Computed values

[ωB97X-D3(BJ)] gaseous BHEt2⁺, doublet, cation of: diethylborane: q_Hirshfeld(B) = 0.30 e, Hirshfeld atomic charge of the terminal H on the B centre = 0.00 e, least positive Hirshfeld charge on one ethyl ligand = 0.31 e, most positive Hirshfeld charge on one ethyl ligand = 0.40 e, Hirshfeld spin population on the B atom = 0.19, Hirshfeld ρs of the terminal H at the central B = 0.01
[r2SCAN] α-quartz silicon dioxide in P3221, C_Si, charge 0 (remark: such values missed their lab check): initial-state O 1s core-level shift (CLS) in binding energy vs. pristine bulk, mean over 4 atoms 1.4 Å from the defect centre = 0.52 eV, O 1s BE(defective) − BE(pristine), initial state only, 2-atom mean for the lower-valued of 2 kinds of site at 3.4 Å from the defect centre = 0.07 eV, initial-state O 1s core-level binding energy shift relative to the pristine crystal for an atom 3.4 Å from the defect center (higher value of 2 inequivalent site types at that distance) = 0.10 eV, O 1s XPS binding energy shift from the pristine host (initial-state approximation, one atom 3.5 Å away from the defect center) = 0.01 eV, O 1s BE(defective) − BE(pristine), initial state only, 2-atom mean for the lower-valued of 2 kinds of site at 3.7 Å from the defect centre = -0.10 eV, initial-state O 1s core-level binding energy shift relative to the pristine crystal for an atom 3.7 Å from the defect center (higher value of 2 inequivalent site types at that distance) = 0.02 eV